First-principles data

According to r²SCAN, TiHS (P-6m2) has a magnetic moment per atom of 0.00 μ_B/atom.
At the r²SCAN level, the (0 0 1) facet of RhSbY₂ (Pnma, #62) shows a work function φ of 2.96 eV.
According to r²SCAN+U, CaFeO₈P₂Sr (P1̄, #2) has a shear modulus μ of 38 GPa and a Young's modulus of elasticity of 99 GPa.
At the r²SCAN+rVV10 level, I₂Te (I4₁/amd, #141) shows a theoretical density of 4.41 g/cm^3, an energy relative to the most stable decomposition products of 129 meV per atom and an energy of cohesion of 1.79 eV/atom.
At the r²SCAN level, CsCl-type RuSi (Pm-3m) shows a magnetic moment per atom of 0.00 μ_B/atom.
At the DD-RSH-CAM with spin-orbit coupling level, Al₂Se₄Zn (C2/m, #12) shows a theoretical VBM–CBM gap of 1.86 eV. As measured, Al2Se4Zn (I-4) has a band gap of 3.68 eV (single crystal, 10 K, direct, from A exciton series limit, E||c, excitonic reflection spectra).
At the the RPA on formation and cohesion (on r²SCAN's orbitals) level, Al₂C₂Ca (P3̄m1, #164) shows an ACFDT-RPA formation energy of -0.40 eV/atom and an atomisation energy per atom within the random phase approximation (RPA) of 4.84 eV/atom.
At the PBEsol+DMFT at 600 K with a fixed double counting, paramagnetic level, Ge₃Mn₅Nb₄ (C2/m, #12) (double counting: fixed, bands: pbesol, kelvin: 600) shows a PM-state E_gap (DMFT) of 0.0 eV, a mass enhancement m*/m from DFT+DMFT of 3.07, a γ_DMFT per f.u. of 154.3 mJ/(mol K²), a largest long-time local moment (z component, paramagnetic DMFT) of 1.65 μ_B and a largest DMFT instantaneous local moment m_inst along the spin quantisation axis of 2.54 μ_B.